Simulation summary

| Crystal | Symmetry | System | Functional | Remark | Result |
|---|---|---|---|---|---|
| brownmillerite Sr2Co2O5 | Pnma | - | r2SCAN+U | - | compression modulus 118 GPa |
| ScW2Re2C4 | P-3m1 | - | r²SCAN | - | calculated density 13.95 g/cc; decomposition energy (negative if stable) 41 meV atom⁻¹; cohesive energy E_c 7.49 eV/atom; Fermi-level density of states 0.26 per eV per atom |
| Sc3ZrCo3Pd4Sn4 | R3m | - | GGA-PBEsol | - | ΔH_f -0.6 eV/atom |
| SrSc2TiS6 | R-3 | - | r²SCAN | - | V/N 24 Å³ per atom |
| Ti5MoAl2 | Amm2 | - | r²SCAN | - | largest atomic magnetic moment 1.00 Bohr magnetons; spontaneous magnetization 0.00 T; unsigned degree of spin polarisation at E_F 0.00 %; lowest energy among non-FM spin configurations, referenced to FM -40.6 meV per magnetic atom |
| Ba3Nb2Mo2O12 | C2/c | double counting: following, bands: r2scan, kelvin: 600 | r2SCAN+DMFT at 600 K, paramagnetic | - | DMFT spectral gap in the paramagnetic state 0.0 eV; largest long-lived local moment of the paramagnet along a single axis from dynamical mean-field theory 0.91 Bohr magnetons; maximum root-mean-square z component of the instantaneous local moment in DMFT 1.85 Bohr magnetons |
| LaFeF6 | P2_1/m | - | r2SCAN+U | - | calculated density 4.72 g/cc |
| Mn2Rh2S5 | C2/m | - | r2SCAN+rVV10 | the magnetic order is undecided | net spin moment 0.0 μB/atom |
| YPt6In2 | R3m | - | r²SCAN | - | V/N 19 Å³ per atom |
| Bi2Al4O8(O2) | Pbam | - | r2SCAN+rVV10 | - | ΔH_f -2.5 eV/atom |
| Sr2V2O5 | Pnma | - | r2SCAN+U | - | maximal altermagnetic spin-splitting energy 0.02 eV; average altermagnetic (AM) splitting of opposite-spin bands 0.002 eV; energy gain of the most stable altermagnetic configuration over the lowest non-altermagnetic one 0.0 meV per magnetic atom |
| Ni2Pd3 | I4/mmm | u: 4.1, double counting: fixed, bands: pbesol, kelvin: 600 | PBEsol+DMFT at 600 K with U = 4.1 eV and a fixed double counting, paramagnetic | - | DMFT spectral gap in the paramagnetic state 0.0 eV; m*/m_DFT from DMFT 1.56; Sommerfeld coefficient γ per formula unit from DMFT 58.3 mJ/(mol K²); largest long-lived local moment of the paramagnet along a single axis from dynamical mean-field theory 0.50 Bohr magnetons; maximum root-mean-square z component of the instantaneous local moment in DMFT 1.12 Bohr magnetons |
| Y3N | P-3m1 | - | r²SCAN | - | V/N 24 Å³ per atom |
| Cu2MgSiTe4 | R-3m | - | r2SCAN+rVV10 | - | V/N 22 Å³ per atom |
| SrGe2O5 | P4_3 | - | r2SCAN+U | - | calculated density 5.07 g/cc |
| LuMgTiH7 | R-3m | - | r2SCAN+rVV10 | - | ΔH_f -0.5 eV/atom |